DFT results

Formula & Symmetry & Case & Method & Unrelaxed separation energy at an opening displacement of 2.2 Å [J m-2] & Decohesion energy for complete rigid separation [J m-2] \\
\hline
cubic Cu & No. 225 & (100) cleavage through a layer of substitutional Rh on Cu sites, 1 Rh per 4 primitive in-plane unit cells (planar density 3.92 × 10¹⁴ cm⁻²), electrically neutral cell, fracture plane between layers initially 1.79 Å apart & r2SCAN meta-GGA & 3.411 & 3.754 \\